## TaWC [#156]
PBEsol results
near-Fermi-level density of states (DOS, window half-width ≈ 0.2 eV): 0.327 states/eV per atom
average band velocity magnitude at E_F: 6.725 10⁵ m/s

## Ni3Cu3Al2 [P-4m2], Au substituting for Ni (site 2 of 3), 1 in 12
r²SCAN results
substitution energy: 0.58 eV

## FeI2 [P-3m1], sheet, 2 layers
rVV10 results
average distance from each atom to its closest neighbor: 2.851 Å
out-of-plane distance between the outermost atoms: 10.01 Å
average spacing between neighboring layers: 6.736 Å

## RuCo2(0001) surface [#164], 12.2 Å film
PBEsol results
remark: not the ground state
work function: 5.05 eV

## Pt2SeSTe2, sheet
PBEsol results
conduction-band effective mass: 1.40 m0

## SnZnSe2 [#160], 2D form, 1 layer
PBE+D3(BJ) results
remark: doubtful
ionization energy: 6.16 eV

## Ca9Sn2GeO3 [#164]
PBE results
volume: 22.3 Å3/atom

## ilmenite CdSnO3 [R-3], neutral Sn vacancy, 30-atom cell, from the pure elements
MACE-MPA-0 (machine-learned potential) results
energy of formation: 10.08 eV